First-principles data

Crystal	Symmetry	Method	Density [g/cm³]	Energy above competing phases [meV/atom]	Cohesive energy [eV/atom]	States at Fermi level [per eV per atom]
Ba$_3$WInP$_4$	P2$_1$2$_1$2$_1$, no. 19	r²SCAN	5.01	142	4.18	0.54